Simulation summary

crystal  symmetry  system  theory  molecular adsorption energy of H2 with the functional used [eV]
Cs4AuCl3  P4/mmm  (104) surface  r²SCAN+rVV10  -0.10